{"compound": "hexagonal TaSi2", "space_group": "P6_222", "method": "PBEsol on rescaled r²SCAN geometries", "remark": "not checked against measurements", "bulk ballistic conductance per unit area along [2-1-10] at 300 K [×10¹⁵ S/m²]": 0.374}